Simulation summary

Formula  Space group  Method  Mean atomic volume [Å3/atom]
AlBAs₂  C2/m  SevenNet-0 (machine-learned potential)  17.9